Calculated properties

PdAsSe [P21/c]
functional: r2SCAN
R at λ = 450 nm: 52 %
R at λ = 550 nm: 48 %
R at λ = 633 nm: 48 %
R at λ = 650 nm: 47 %